Q: What does optB86b-vdW on r2SCAN geometries give for dissolved W in Ni2Al3 in P-3m1 (rich limits set by the pure elements or spontaneous vacancies, ignoring other compounds) (remark: the same calculation in r2SCAN missed its lab check; this route is in doubt)?
A: The equilibrium activation energy for diffusion by the Ni vacancy mechanism, relative to its most stable site (Ni-rich limit) is 5.69 eV and the equilibrium activation energy Q for diffusion via Ni vacancies in the Al-rich limit, measured from its lowest-energy site is 1.96 eV.